Simulation summary

intermetallic Hg2Al [Cmmm]
functional: r2SCAN+D3(BJ)-ATM
formation energy per atom: 0.23 eV/atom

GeMoP [P4/nmm]
functional: DFT (LDA)
remark: doubtful: it includes the strain energy of another functional's geometry
formation energy per atom: -0.16 eV/atom

hafnium tantalum nickel silicide (HfTaNi4Si4) [Cmmm]
functional: DFT (LDA)
remark: doubtful: it includes the strain energy of another functional's geometry
alloy formation enthalpy from the I4/mmm parent compounds HfNi2Si2 and TaNi2Si2: 5.216 meV per atom

Pb2SSe [C2/m], -3% (001) biaxial strain, out-of-plane dimension fixed
functional: DFT (r2SCAN)
remark: without LO-TO splitting
ω_max(Γ): 229 cm^-1